Computed values

1. amorphous Al2O3 with 7.2 F per nm², N atom (bonded to N) of intact adsorbed N2O, coverage 0.90 per nm²: r²SCAN+rVV10 (remark: one small patch, and a learned potential made the glass; the surface is metastable, as it has a lower form) N-N bond distance 1.11 angstrom, vertical offset Δz from the highest non-H atom of the pre-adsorption surface 1.5 angstrom